Calculated properties

TiPdTe4 (No. 164) by PBEsol+DMFT => maximum PM-phase persistent d-shell moment 0.230 μB, largest instantaneous d-shell moment m_inst 1.556 μB, m*/m_band 1.191
ordered Cd0.4Hg0.4Zn0.2Se (No. 8), -1.5% biaxial strain parallel to (001) by LC-ωPBE => computed band gap 5.35 eV
Ni5Ag (No. 65) by DFT-PBEsol => longitudinal wave velocity of the polycrystalline aggregate 5.633 km s⁻¹, transverse wave speed c_T in a polycrystalline solid 2.878 km s⁻¹, θ_D from elastic constants 426.2 K
Ba3Ca2SnS6 (C2) by DD-r2SCANH => computed direct band gap 3.361 eV
YZrIn4 (No. 216) by DFT (LDA) => density of states N(E) averaged over approximately E_F ± 0.2 eV 0.538 states/eV per atom
MnCaSe2 (No. 166) by DFT-r2SCAN (remark: not the ground state) => lowest optical phonon frequency at Γ (imaginary shown as negative) 108.7 1/cm
Ni2Ga2Al (P-3m1), -1% biaxial strain in the (0001) plane by DFT-r2SCAN => lowest optical phonon frequency at Γ (imaginary shown as negative) 155.8 1/cm
Sr2SnGe2 (No. 10) by DFT-HSE06 => computed band gap 0.00 eV
Y6Si3Te2S (C2/m) by LDA (VWN) => density of states N(E) averaged over approximately E_F ± 0.4 eV 0.326 states/eV per atom
AuIn3As2Te2 (No. 115), at p = 8 GPa by PBEsol+D4 => atomic volume 26.7 Å³/atom
K2PdPt2Te4 (No. 69) by PET-OMAD-S (machine-learned potential) (remark: doubtful: the cell and its end members may not have kept one structure) => mixing enthalpy with respect to Fmmm K2Pt3Te4 and Fmmm K2Pd3Te4 3.406 meV per atom
ScIn3GaN5 (R3m), -1.5% biaxial strain in the (0001) plane by PET-MAD-S 1.6+D3(BJ) (machine-learned potential) (remark: without LO-TO splitting) => ω_max(Γ) 700 1/cm
Bi4Sb2S3 (P-3m1), +2.25% biaxial strain in the (0001) plane by DFT (LDA) (remark: without LO-TO splitting) => ω_max(Γ) 212 1/cm
Zr2AlC (No. 160) by OFR2 => formation energy per atom -0.74 eV atom⁻¹
KSrRhH6 (No. 216), +1% biaxial strain parallel to (110) by r2SCAN+D3(BJ)-ATM => atomic volume 12.8 Å³/atom
Ba2Zn (No. 139) by OFR2 => atomic volume 41.4 Å³/atom